First-principles data

Calculations on Ba3ZrRu2O9 (P-3m1) with MACE-MPA-0 (machine-learned potential) yield a Voigt–Reuss–Hill shear modulus of 69.65 GPa, a polycrystalline Young's modulus (Hill) of 181.9 GPa, an elastic constant C11 of 250.8 GPa, an elastic constant C12 of 110.1 GPa, an elastic constant C13 of 107.0 GPa and an elastic constant C33 of 256.6 GPa.
With MACE-MPA-0 (machine-learned potential), we obtain for NiCo2Si2 (nickel cobalt silicide) (#156) a Voigt–Reuss–Hill shear modulus of 69.93 GPa, a polycrystalline Young's modulus (Hill) of 187.2 GPa, an elastic constant C11 of 311.8 GPa, an elastic constant C12 of 176.0 GPa, an elastic constant C13 of 102.2 GPa and an elastic constant C33 of 350.7 GPa.